First-principles data

RuCoSi (F-43m) was studied in DFT-PBEsol, where its bulk modulus B equals 222 GPa.
KNa2CuO2 (I4mm) (pressurized to 12 GPa) was studied in DFT (r2SCAN), where its calculated energy gap equals 2.4 eV.